DFT results

r2SCAN+U gives orthorhombic RbFeCr2O8 (space group Pnma) an energy above hull of 0.0 meV/atom and a density of 3.53 g/cm³.
r2SCAN gives tetragonal CaMg4Ag5 (space group P4/mmm) a states at the Fermi level of 0.35 per eV per atom.
r2SCAN gives Ti5Ni4Ir (space group P4/mmm) an interband ε2 (3 eV) of 23 and an interband ε2 (5 eV) of 12.
r2SCAN+U gives K2CrPu3O12 (space group Cm) a magnetisation of 0.30 T.
r2SCAN+U gives NaCeTi2O6 (space group R32) an effective density of valence states at 300 K of 4.4e+20 per cm³, a distance to the next valence band of its spin of 1.95 eV and a distance to the valence top of the other spin of 2.00 eV.
r2SCAN+rVV10 gives triclinic C12H10Cl2N2O2 (space group P-1) an electron density of states mass of 8.0 m_e, an effective density of conduction states at 300 K of 5.6e+20 per cm³, a distance to the next conduction band of 0.04 eV, a hole mass of 6.6 m_e, a hole density of states mass of 7.1 m_e and an effective density of valence states at 300 K of 4.8e+20 per cm³.
r2SCAN+rVV10 gives rhombohedral FrIBr2 (space group R-3m) a shear modulus of 7.4 GPa, a Young's modulus of 18.9 GPa, a Poisson ratio of 0.28, a density of 5.35 g/cm³, a hydrostatic bulk modulus of 14.0 GPa and a universal anisotropy index of 2.4.
r2SCAN gives tetragonal VMn2Fe5 (space group I4/mmm) a quadrupole coupling size (Mn) of 4.12 MHz and a highest NQR line (Mn) of 1.24 MHz.
r2SCAN predicts that Ac2HgOsO8 (space group C2/m) has a mean Bader charge (Hg) of 0.94 e, a mean Bader charge (Ac) of 2.37 e, a mean Bader charge (Os) of 2.96 e and a mean Bader charge (O) of -1.08 e.
r2SCAN+rVV10 gives triclinic C10H9NO5S (space group P-1) a quadrupole coupling size (S) of 9.75 MHz and a highest NQR line (S) of 4.91 MHz.
r2SCAN+rVV10 gives monoclinic BaAu2GeSe2S2 (space group C2) a hole mass (along b) of 0.30 m_e, a hole mass (at 14° from the normal to the bc plane) of 0.47 m_e and a hole mass (at 14° from c) of 1.7 m_e.
r2SCAN gives tetragonal CaPtAl5 (space group P4/mmm) a permittivity at 633 nm (ε1) of -4.4 and a permittivity at 633 nm (ε2) of 28.
r2SCAN gives trigonal Na3LiBe2H8 (space group P-3m1) a distance to the next valence band of 0.40 eV.
r2SCAN predicts that Sc4AsP2S (space group P2/m) has a bulk modulus of 100 GPa.